Computed values

Q: What does HISS give for near-interface N_O in an a-SiO2/a-InGaZnO4 stack (6.5 Å deep in a-InGaZnO4, measured from interface 1) (remark: one site in one model; the glass itself may hold the carrier; includes a wider rearrangement of the stack; an unsure charge correction; the same calculation in HSE06 missed its lab check)?
A: The transition level above valence band of amorphous InGaZnO4 (+4/-1) is 2.85 eV.